Simulation summary

At the HSE06 ΔSCF on r2SCAN+rVV10 geometries level, a Si atom (bonded to 2 F, and to O of the surface) of intact adsorbed SiF2 on Si(100)-(2×1), with one OH and one H on each dimer, and every OH on the same side of the row (coverage 0.85 per nm²) (remark: not checked against measurements; the surface is metastable, as it has a lower form; at best metastable, as a reacted form is lower) shows a Si 2p3/2 binding energy shift relative to Si bonded to 2 F in gas-phase SiF2 of -3.64 eV.
According to ωB97M-V with measured sublimation enthalpies, the reaction Ru(hfac)2(CO)2(g) + 17 H2(g) → Ru(s) + 6 CO(g) + 6 CH4(g) + 12 HF(g) (hfac: hexafluoroacetylacetonate) (remark: this method missed its lab check) has a heat of reaction at 298 K (ΔH) of -8.56 eV.
At the rev-vdW-DF2 level, the reaction H2* + I* → HI* + H* on Si/Ti-terminated Ti5Si3(0001) (remark: this method missed its lab check; the program warned about an electronic state; the barrier may be too low, as DFT didn't follow the whole path) shows an E_TS − E_IS, with the reactants adsorbed separately as the initial state of 2.69 eV.
At the HSE06 on r2SCAN geometries level, a Ga atom (neighbours O at 1.84, 1.84, 1.85 and 1.85 Å; nearest metal Zn at 2.89 Å; 4.41 Å from the defect) at an O vacancy holding one H (charge 0; as H on metal; the missing O was bonded to 1 Ga and 3 Zn; nearest metals Zn at 1.7 Å, Zn at 2.0 Å, Ga at 2.2 Å, Zn at 2.7 Å and Zn at 3.0 Å) in amorphous Ga-Zn oxide (Ga:Zn = 1:1) (remark: not checked against measurements; a learned potential made the glass; it may ionize in a larger cell; this method's Ga and In couplings were 30 to 70% too small in two measured radicals; the isotropic part lacks core polarization; this form is never the stable one in HSE06) shows an A_iso(⁶⁹Ga) of 63.9 MHz, a smallest-magnitude ⁶⁹Ga A-tensor principal value of 61.8 MHz, a ⁶⁹Ga hyperfine principal value (intermediate in magnitude) of 62.4 MHz and a gallium-69 principal hyperfine parameter A of largest magnitude of 67.6 MHz.
According to r2SCAN+rVV10, the TaC/ZnO/TaC stack in short circuit ((0001)-oriented wurtzite film, Ta-terminated (111) electrodes) (8 cation planes thick, rock-salt TaC strained to fit the film, single domain, planes counted from the interface that the polarization points away from) (remark: not checked against measurements; an interface reacted) has an out-of-plane polar cation–anion displacement in cation layer 7 of 0.75 Å and an out-of-plane polar cation–anion displacement in cation layer 8 of -2.00 Å.
At the HSE06 level, B on Si's site next to F on O's site in Si2N2O (space group Cmc21) (in its lowest form at each charge) (remark: not checked against measurements) shows a P_min (q = 0), lowest principal value of the elastic dipole tensor P_ij (P > 0 for expansion) of -6.8 eV, a P_2 (q = 0), elastic dipole tensor eigenvalue with P_1 ≤ P_2 ≤ P_3 (positive for expansion) of -3.7 eV and an elastic dipole tensor, max. principal value (q = 0, > 0 for expansion) of 4.8 eV.
According to r²SCAN, an O atom (bonded to 1 In, 1 Ga and 1 Zn; 2.86 Å from the defect) at an O vacancy holding one H (charge -1; as H on metal; the missing O was bonded to 2 Ga and 1 Zn; nearest metals Ga at 1.7 Å, Zn at 1.9 Å, Ga at 2.5 Å, Zn at 3.2 Å and Ga at 3.3 Å) in amorphous 1:3:6 indium-gallium-zinc oxide (remark: not checked against measurements; a learned potential made the glass; it may ionize in a larger cell; metals trap two of the electrons, and in HSE06 such forms are almost never as stable as charge +1; without the cell's charged background, about 0.2 eV higher per unit of positive charge; with the core hole its sign may differ) has an O 1s BE shift (initial state only) vs. mean O BE of the defect-free film of -0.46 eV and an initial-state ΔBE(O 1s) vs. the same atom without the defect of -0.26 eV.
At the r2SCAN-D4//ωB97X-D3(BJ) level, the reactant complex of the gas-phase abstraction Ru(EtCp)(dmpd) + F → Ru(cyclo[C(CHCH3)CHCHCHCH])(dmpd) + HF (doublet; dmpd: 2,4-dimethylpentadienyl) (remark: not checked against measurements) shows a relative enthalpy at 298 K (vs. separated reactants) of -262.1 kJ mol⁻¹.
At the HSE06 on r2SCAN geometries level, an O atom (bonded to 2 Ga and 1 Zn; 3.70 Å from the defect) at interstitial H (charge -1; as a hydroxyl; nearest metals Ga at 2.5 Å, Zn at 2.6 Å, Zn at 2.7 Å, Zn at 2.8 Å and Ga at 2.8 Å) in amorphous ternary oxide containing gallium and zinc in a mole ratio of 1 to 2 (remark: such values missed their lab check; a learned potential made the glass; metals trap two of the electrons, and in HSE06 such forms are almost never as stable as charge +1) shows a ¹⁷O NMR quadrupolar coupling parameter C_Q of 5.38 MHz.
According to r2SCAN+rVV10, the reaction Mg* + TaF5(g) → [1 Ta in Mg's place, with 3 F adsorbed]* + MgF2(g) at a top Mg atom (originally bonded to 5 O) on bare MgO(100) (1.41 nm² cell) (remark: not checked against measurements) has a reaction energy for the conversion step of 0.16 eV.
According to r2SCAN+rVV10, the band of the O-H stretch of hydrogen-bonded OH bonded to Si (the higher in wavenumber of 2 such; one mode per cell) at the reacting site after the step Ru(chd)(CO)3 → Ru(chd)(CO)2* + CO (chd = 1,3-cyclohexadiene) on hydroxylated (101) face of α-cristobalite SiO2 with 4.9 OH nm⁻² present as single silanols (slab model with a cell area of 1.6 nm²) (remark: such values missed their lab check in r2SCAN+rVV10; the product may have lower forms) has a harmonic wavenumber of 3758 1/cm and a harmonic band position after H → D exchange of 2736 1/cm.
According to optB88-vdW//rev-vdW-DF2, the elementary step Pt(CH2CHCH2)* + O* → Pt(CH2CCH2)* + OH* on Pt(111) (remark: this method puts whole depositions too far uphill) has a surface reaction energy ΔE, each adsorbate in its own cell of 0.35 eV.
According to r2SCAN with a full core hole, an O atom (neighbours Ga at 1.85 Å (which has 4 O), Ga at 1.88 Å (3 O), Zn at 2.18 Å (5 O); 2.71 Å from the defect) at an O vacancy (charge 0; the missing O was bonded to 3 Ga; nearest metals Ga at 1.5 Å, Ga at 1.9 Å, Ga at 2.5 Å, Ga at 3.1 Å and Ga at 3.5 Å) in amorphous ternary oxide containing gallium and zinc in a mole ratio of 5 to 1 (remark: such values missed their lab check; a learned potential made the glass) has an O K-edge XAS onset shift vs. the same atom in the defect-free structure of -0.64 eV and a defect-induced shift of the same atom's O K-edge absorption centroid of -0.25 eV.
At the PBEsol on HSE06 geometries level, the C_O–H_i complex in ferroelectric orthorhombic HfO2 (charge 0, spin 1/2, on the O site with 3 Hf at a mean 2.10 Å, about C1 symmetry, nucleus: Hf with 6 O at 2.07 to 2.22 Å, 1 C at 2.14 Å and 1 H at 2.55 Å, 2.14 Å from the atom with the most spin) (remark: this charge is never the stable one; the electron may be partly the host's own; the isotropic part lacks core polarization) shows a Hf-177 isotropic HFCC of -22.3 MHz and a ¹⁷⁷Hf dipolar HFC A_dip (A∥ = A_iso + 2A_dip) of 1.07 MHz.
At the HSE06 on r2SCAN geometries level, a Ga atom (bonded to 5 O at 1.87 to 2.03 Å) in amorphous ternary oxide containing indium and gallium in a mole ratio of 2 to 1 (defect-free quenched configuration #5) (remark: such values missed their lab check; a learned potential made the glass) shows a nuclear quadrupole coupling constant C_Q of ⁷¹Ga of -20.9 MHz.
At the r²SCAN level, an extra Al atom in amorphous La2Hf2O7 (charge +1, mean over cells) (remark: a learned potential made the glass; charge or spin leaves the guest in some cells) shows a Q_Bader(Al) at the initial minimum of the migration path of 2.00 e, a total magnetization at the starting point of the migration path of 0.0 μB, a distance from Al to its nearest atom at the start of migration of 1.75 Å and a strain energy of the glass in the initial state of migration of 6.09 eV.
According to HSE06 on r2SCAN geometries, an O atom (bonded to 1 In, 1 Ga and 2 Zn; 3.93 Å from the defect) at interstitial H (charge +1; as a hydroxyl; nearest metals Ga at 2.3 Å, Zn at 2.4 Å, Zn at 2.4 Å, Ga at 2.7 Å and Zn at 2.7 Å) in amorphous In-Ga-Zn oxide (In:Ga:Zn = 1:3:2) (remark: such values missed their lab check; a learned potential made the glass) has a ¹⁷O NMR quadrupolar coupling parameter C_Q of -2.14 MHz.
At the RPBE ΔSCF on r2SCAN+rVV10 geometries level, a C atom (in CH3; bonded to 3 H, and to 3 Ta of the surface) of the adsorbed product of the step GaMe3 → GaMe2* + Me* on bare Ta(110) (coverage 0.81 per nm²) (remark: not checked against measurements; the product may have lower forms) shows a ΔBE(C 1s) vs. C bonded to 3 H and Ga in GaMe3(g) (adsorbate-free surface work function added) of -0.63 eV.
According to ωB97M-V//r2SCAN+rVV10, H2O2 adsorbed on bare hexagonal La2O3(0001) (coverage 0.83 per nm², intact) (remark: at best metastable, as a reacted form is lower in r2SCAN+rVV10) has an adsorption energy (negative if bound) of -0.88 eV.
According to DD-PBE0 + transition-state theory with r2SCAN prefactors, an interstitially incorporated N2 molecule in amorphous gallium-zinc oxide (Ga:Zn molar ratio of 1:5) (mean over sites next to voids) (remark: a learned potential made the glass; not checked against measurements; a lower hop is often missed; one hop doesn't show how mobile it is) has a log10 of the hop frequency (s⁻¹) of N2 over its lowest migration barrier at 100 °C, q = 0 of -7.8, a log10 of the hop frequency (s⁻¹) of N2 over its lowest migration barrier at 250 °C, q = 0 of -1.9 and a log10 of the hop frequency (s⁻¹) of N2 over its lowest migration barrier at 400 °C, q = 0 of 1.4.
According to r2SCAN+rVV10//rev-vdW-DF2, solid Cr(tBu-amd)2(C5H7N2) (C5H7N2 has SMILES Cc1cc(C)[n-]n1) (P21/c phase, molecular solid, 4 formula units in each primitive cell) (remark: the same calculation in rev-vdW-DF2 missed its lab check on differences between like compounds) has an electronic energy change on sublimation (no vibrational terms) of 146.1 kJ mol⁻¹ and a sublimation enthalpy at 298 K from the static energy with a −2RT correction of 141.1 kJ mol⁻¹.
According to r²SCAN, an In atom (bonded to 6 O; 3.34 Å from the defect) at an O vacancy with one H 3.4 Å away (charge -1; as H on metal; the missing O was bonded to 3 In and 1 Zn; the metals nearest to the vacant site are In at 1.7 Å, Zn at 2.0 Å, Zn at 2.2 Å, Zn at 2.7 Å and Zn at 3.0 Å) in amorphous In-Zn oxide (In:Zn = 1:3) (remark: not checked against measurements; a learned potential made the glass; it may ionize in a larger cell; metals trap two of the electrons, and in HSE06 such forms are almost never as stable as charge +1; without the cell's charged background, about 0.2 eV higher per unit of positive charge; with the core hole its sign may differ) has an In 1s BE shift (initial state only) vs. mean In BE of the defect-free film of -0.25 eV and an initial-state ΔBE(In 1s) vs. the same atom without the defect of -0.31 eV.
At the LDA level, rocksalt-structured GaN with 8.33% of its cation sites taken by Li and 16.7% by Zr (stress-free, Ga36Zr8Li4N48 SQS supercell, one configuration) (remark: not checked against measurements) shows a lattice parameter a of 4.277 Å.
At the r²SCAN level, an O atom (bonded to 1 In and 2 Ga at 1.88 to 2.17 Å) in amorphous ternary oxide containing indium and gallium in a mole ratio of 1 to 1 (defect-free quenched configuration #6) (remark: such values missed their lab check; a learned potential made the glass) shows a ¹⁷O NMR quadrupolar coupling parameter C_Q of 3.07 MHz and an EFG asymmetry parameter η of 0.76.
According to HSE06, the N_O–H_i complex in tetragonal HfSiO4 (space group I41/amd, #141) (most stable geometry for each charge state) (remark: not checked against measurements) has a ΔE^f (q = 0, hydrostatic, ΔV/V_0 = -1.5%) of 68 meV, a ΔE^f (q = 0, hydrostatic, ΔV/V_0 = +1.5%) of -66 meV, a ΔE_form (-2% biaxial strain, (001) plane, q = 0) of 136 meV, a ΔE_form (+2% biaxial strain, (001) plane, q = 0) of -113 meV, a formation enthalpy change of the defect in charge state 0 with uniaxial loading along [100] to -1% strain, preferred orientation of 11 meV and a formation enthalpy change of the defect in charge state 0 with uniaxial loading along [100] to +1% strain, preferred orientation of -48 meV.
According to harmonic transition-state theory on optB88-vdW//rev-vdW-DF2, *CH2OH → *CHOH + *H over Rh(100) (remark: the same calculation in rev-vdW-DF2 missed its lab check on barriers) has a log₁₀ of the forward rate constant k_f (s⁻¹) at 200 °C of 11.0, a log₁₀ of the forward rate constant k_f (s⁻¹) at 300 °C of 11.4, a log₁₀ of the forward rate constant k_f (s⁻¹) at 400 °C of 11.7 and a log10 of the backward rate constant in site⁻¹ s⁻¹ at 300 °C and unit coverages of 7.2.
According to r2SCAN+rVV10, the TiC/Zn0.67Mg0.33O/TiC stack in short circuit ((0001)-oriented wurtzite film, C-terminated (111) electrodes) (8 cation planes thick, ordered alloy (minority cations in zigzag chains), epitaxially strained rock-salt TiC, single polar domain, cation planes indexed along the polarization direction) (remark: not checked against measurements; the electrode is strained by up to 6.1%; an electrode reconstructed; an interface reacted) has an average Bader charge of the cations in cation plane 1 of 1.35 e, an average Bader charge of the cations in cation plane 2 of 1.39 e, an average Bader charge of the cations in cation plane 3 of 1.41 e, an average Bader charge of the cations in cation plane 4 of 1.41 e, an average Bader charge of the cations in cation plane 5 of 1.41 e and an average Bader charge of the cations in cation plane 6 of 1.41 e.
At the r²SCAN level, GeO2/Ge(111) interface with a nearby oxygen vacancy (site in the amorphous GeO2 film, 2.3 Å off interface 1, CN = 2 (Ge)) (remark: one site in one model; shallow levels aren't counted) shows a most stable charge state over the full Ge bandgap of 0.00 e.
At the BEEF-vdW on rev-vdW-DF2 geometries level, an ordered monolayer of the phosphonic acid C7H9O3P (R-PO(OH)2 → RPO3H* + ½ H2, R = benzyl) on bare Mo(110) surface (remark: not checked against measurements; a small difference, which magnifies errors) shows a differential reaction energy per molecule from 3.58 to 4.09 molecules/nm² (negative = favorable) of -3.5 eV and a differential reaction energy per molecule from 4.09 to 4.77 molecules/nm² (negative = favorable) of -0.3 eV.
According to r2SCAN+rVV10, the reaction Se-Se + H2 → Se-H + H-Se of one molecule with one Se-Se bond in As2Se3 with an amorphous structure (at one 2.37 Å bond picked for a low product, with the attacked Se bonded to 1 Se and 1 As, and the leaving Se to 1 Se and 1 As at an angle of 97° to the bond, at the transition state) (remark: a learned potential made the glass; other bonds change too) has a net charge on the attacked Se by Bader partitioning of -0.07 e, a net atomic charge of the leaving Se from Bader analysis of -0.31 e, a partial charge (Bader) on the attacking H of the molecule of -0.13 e and a net atomic charge of the transferred H from Bader analysis of 0.11 e.
According to PBEsol ΔSCF on r2SCAN+rVV10 geometries, an O atom (in CHO2; bonded to C, and to Zn of the surface; one of 2 alike) of the adsorbed product of the step OH* + HCOOH → O2CH* + H2O on hydroxylated w-ZnO(0001) with a bridging OH coverage of 5.6 nm⁻² (at a coverage of 0.92/nm²) (remark: the slab has an unscreened polarization field; the slab's own field lowers the top's lines by roughly 0.2 eV against the substrate's; the product may have lower forms) has an O 1s core-level binding energy (CLBE, from the surface's pre-adsorption vacuum level, aligned to one measured peak) of 535.63 eV and an O 1s binding energy shift relative to the substrate peak of 2.11 eV.
According to RPBE ΔSCF on r2SCAN+rVV10 geometries, a Cl atom (in ClSi; bonded to Si, and to Ta of the surface) of reacted SiCl2 (split into ClSi (on N and Ta) and Cl (on Ta)) on bare cubic TaN(100), distorted (coverage 0.65 per nm²) (remark: its lab check passed, but had no case like this; the thin slab distorts; the surface is metastable, as it has a lower form; includes a rearrangement of the slab; the slab is probably too thin, so it may be 0.4 eV off; other products may be lower) has a Cl 2p3/2 BE (vs. E_F, one-point calibration to experiment) of 199.46 eV.